r2SCAN gives Sr2PdPtIn4 [Amm2, #38] a Sr 4d PDOS at E_F (states/eV/Sr atom) of 0.34, a Pd 4d PDOS at E_F (states/eV/Pd atom) of 0.15, a Pt 5d PDOS at E_F (states/eV/Pt atom) of 0.20, an In 5s PDOS at E_F (states/eV/In atom) of 0.061 and an In 5p PDOS at E_F (states/eV/In atom) of 0.44.
r2SCAN+rVV10 gives BaLaSe2 [P63/mmc] a Ba 5d PDOS at E_F (states/eV/Ba atom) of 0.62, a La 5d PDOS at E_F (states/eV/La atom) of 0.97, a La 4f PDOS at E_F (states/eV/La atom) of 0.16 and a Se 4p PDOS at E_F (states/eV/Se atom) of 0.059.